{"formula": "a free-standing (111) film of 5 cation layers cut from rhombohedral (R3) HfO2", "case": "indexed on a 5.1 × 5.1 × 5.1 Å cell, with 4 H2O taken up on each face per 44 Å² cell, faces named by its polarization as cut", "xc": "r2SCAN+rVV10", "remark": "this method missed its lab check; the film left that phase as it relaxed, and what it became depends on the search; rough, as the bare film leaves this phase", "reaction energy per H2O taken up by the bare film (negative if exothermic) [eV]": -1.251}